Compound, Symmetry, Case, Method, Remark, Result
Cu, Fm-3m, "Mg-S pair (Mg on Cu's site and S on Cu's site), 108-site supercell, 4.40 Å apart, on lattice sites 4.37 Å apart, sharing 2 host neighbours", DFT (r2SCAN), -, V_rel(pair) − ΣV_rel(isolated defects) 0.3 Å3; largest displacement among the host lattice atoms 0.06 Å; q_Bader(Mg) 1.53 e; closest Mg-Cu contact 2.57 Å; off-center displacement of Mg 0.02 Å; q_Bader(S) -0.75 e
clean (100) surface of TiN, -, "reaction AlMe2(OiPr) → C5H12AlO* + H* (by C-H scission, on the surface's metal atoms; AlMe2(OiPr) = isopropoxodimethylaluminium), surface cell area 1.16 nm², p = 10 Pa", transition-state theory on rev-vdW-DF2//r2SCAN+rVV10, this method missed its lab check on sticking probabilities; assumes that the H is carried off, "log₁₀ of the net reaction rate per surface site (s⁻¹) at 150 °C, side reactions ignored -8.6; log₁₀ of the net reaction rate per surface site (s⁻¹) at 250 °C, side reactions ignored -4.5; log₁₀ of the net reaction rate per surface site (s⁻¹) at 350 °C, side reactions ignored -1.8; log₁₀ of the net reaction rate per surface site (s⁻¹) at 450 °C, side reactions ignored 0.1"
Σ9 (221)[1-10] symmetric tilt grain boundary in bcc Nb, -, -, DFT (r2SCAN), -, "radius of the largest interstitial hole, to the nearest nucleus 2.09 Å"
the 180° domain wall on (11-20) in wurtzite CuI, -, the armchair inversion boundary, DFT-PBEsol, not checked against measurements, difference in polarization between the domains on either side of the wall 53.7 μC/cm²